First-principles data

Compound  System  Functional  Remark  Result
SiHCl3(ads) → SiHCl2(ads) + Cl(ads) on tetragonal MoSi2(112) (Si termination, Si precoverage 16.9 nm⁻²)  lateral cell area: 1.24 nm²  optB88-vdW//rev-vdW-DF2  the same calculation in rev-vdW-DF2 missed its lab check on clean surfaces' barriers; the surface itself rearranges; the layer rearranges into a lower form than its reference; the layer has a lower arrangement that the search missed; counts from the reactant's rearranged layer; the top may be too high, as its layer is in a higher form than the reactant's  E_TS − E_IS, with the adsorbed reactant as initial state 0.62 eV
decomposition of surface-bound CHCCHCHCCH to surface-bound CHCCHCHCC and hydrogen adatom on Rh(100)  -  optB88-vdW//rev-vdW-DF2  the same calculation in rev-vdW-DF2 missed its lab check  E_TS − E_IS, with the adsorbed reactant as initial state 0.83 eV; transition-state energy relative to the gas-phase reactant -5.47 eV
the reaction Al(acac)(CH3)2* → Al(acac)(CH3)* + CH3* on Ru(10-11)  acac: acetylacetonate  rev-vdW-DF2  this method missed its lab check  E_TS − E_IS, with the adsorbed reactant as initial state 0.11 eV; transition-state energy relative to the gas-phase reactant -2.95 eV
reaction Mo(PhEt)2* → Mo(cyclo[C(CHCH3)CHCHCHCHCH])(PhEt)* + H* on Mo(110) precovered with 4.6 H per nm²  1.75 nm² cell, PhEt: ethylbenzene  optB88-vdW//rev-vdW-DF2  the same calculation in rev-vdW-DF2 missed its lab check on clean surfaces' barriers  E_TS − E_IS, with the adsorbed reactant as initial state 0.44 eV
the reaction CH3Cl* → CH3* + Cl* on Al/Cu-terminated η2-CuAl(001) (axes b < c < a)  -  rev-vdW-DF2  this method missed its lab check  E_TS − E_IS, with the adsorbed reactant as initial state 0.50 eV; transition-state energy relative to the gas-phase reactant 0.06 eV
the reaction NH3* → NH2* + H* on Ir(111) precovered with 1.9 (Cp) per nm²  1.61 nm² cell  optB88-vdW//rev-vdW-DF2  the same calculation in rev-vdW-DF2 missed its lab check on clean surfaces' barriers; the layer has a lower arrangement that the search missed  E_TS − E_IS, with the adsorbed reactant as initial state 1.16 eV
reaction Zr(cyclo[C(CH2)CHCHCHCH])* → Zr* + cyclo[C(CH2)CHCHCHCH]* on Si-terminated ZrSi2(021) (axes c < a < b)  -  optB88-vdW//rev-vdW-DF2  the same calculation in rev-vdW-DF2 missed its lab check; a much lower path may exist  E_TS − E_IS, with the adsorbed reactant as initial state 2.40 eV
the reaction AlH2(CH3)* → AlH(CH3)* + H* on Al/Cu-terminated θ-CuAl2(101)  -  optB88-vdW//rev-vdW-DF2  the same calculation in rev-vdW-DF2 missed its lab check  E_TS − E_IS, with the adsorbed reactant as initial state 0.23 eV; transition-state energy relative to the gas-phase reactant -1.36 eV
*CH2NH → *CHNH + *H on the Al/Ru-terminated RuAl(110) facet  -  RPBE//rev-vdW-DF2  -  E_TS − E_IS, with the adsorbed reactant as initial state 0.04 eV; transition-state energy relative to the gas-phase reactant -1.00 eV
Mo(CH3NCH2)* dissociation to Mo* + CH3NCH2* over Si-terminated Mo5Si3(110)  -  optB88-vdW//rev-vdW-DF2  the same calculation in rev-vdW-DF2 missed its lab check  E_TS − E_IS, with the adsorbed reactant as initial state 1.54 eV
Hf(CH3O)* → Hf* + CH3O* on the Hf/N-terminated HfN(100) surface  -  optB88-vdW//rev-vdW-DF2  the same calculation in rev-vdW-DF2 missed its lab check  E_TS − E_IS, with the adsorbed reactant as initial state 1.30 eV
surface reaction Al(dmap)Cl2* -> AlCl2* + dmap* over the Al-terminated (100) surface of NiAl  dmap: 1-dimethylamino-2-propoxide  r²SCAN+rVV10//rev-vdW-DF2  the same calculation in rev-vdW-DF2 missed its lab check; only an estimate, as no saddle converged; further bonds break past the saddle  E_TS − E_IS, with the adsorbed reactant as initial state 1.71 eV; transition-state energy relative to the gas-phase reactant -1.14 eV
reaction Ti(C6H6)2* → Ti(cyclo[CCHCHCHCHCH])(C6H6)* + H* on Si-terminated C54-TiSi2(111) precovered with 13.2 H per nm²  lateral cell area: 1.82 nm²  rev-vdW-DF2  this method missed its lab check on clean surfaces' barriers; the surface itself rearranges; the layer rearranges into a lower form than its reference; the layer has a lower arrangement that the search missed; counts from the reactant's rearranged layer; the search may have missed a lower arrangement of the layer; may include a further rebuilding of the surface  E_TS − E_IS, with the adsorbed reactant as initial state 0.93 eV